Simulation summary

[revPBE] SrAg₂Au₃ (Cmmm): density of states within about 0.4 eV of the Fermi energy = 0.359 states/eV per atom
[PBE0+D3(BJ)-ATM] In₅P₄As (R3m): theoretical energy band gap = 1.4 eV
[DFT-PBE] CoNi₄Si₁₀ (I4/mmm), substitutional arsenic on the silicon site (site 3 of 3), x_As = 5%: lattice parameter a = 3.857 Å, unit-cell edge length c = 27.11 Å, average nearest-neighbor distance at the 10-coordinate dopant site = 2.610 Å, change in cell volume per atom = 1.369 %
[DFT (LDA)] Rb₂PtI₆ (rubidium hexaiodoplatinate) (Fm3̄m), (111) slab, 6.4 Å slab (remark: doubtful: it includes the strain energy of another functional's geometry): surface formation energy = 0.1 J m⁻²
[DFT-PBEsol] HgCd₂S₂Se (P3m1), (112̄0) slab, 6.3 Å slab: surface formation energy = 0.4 J m⁻²
[DFT-PBE] wurtzite-derived magnesium germanium nitride, (100) slab, 13.9 Å slab: surface formation energy = 1.6 J m⁻²
[vdW-DF-C09] PbGe (F4̄3m), neutral lead-on-germanium antisite defect, 32-atom simulation cell: density of states within about 0.4 eV of the Fermi energy = 0.183 states/eV per atom
[WC] Al₃Sn (I4/mmm), neutral aluminum vacancy (site 2 of 2), 32-atom simulation cell (remark: doubtful): density of states within about 0.4 eV of the Fermi energy = 0.486 states/eV per atom
[MACE-MPA-0 (machine-learned potential)] PtCoO2 (R-3m), (11-20) surface, 5.7 Å film: surface formation energy = 1.0 J m⁻²
[DFT-PBEsol] Zr₅CN₄ (C2/m): lattice parameter a = 10.73 Å, cell length b = 3.236 Å, unit-cell edge length c = 7.929 Å, mass density = 7.265 g/cc, mean distance to the closest neighbouring atom = 2.270 Å, β (conventional cell) = 119.5 deg
[PET-MAD-S 1.6 (machine-learned potential)] TiTaCN (R3m), (112̄0) slab, 9.2 Å slab: surface formation energy = 3.3 J m⁻²
[PW91] GeSi₂N₄ (R3m) (remark: doubtful: it includes the strain energy of another functional's geometry): ΔEf = -0.7 eV/atom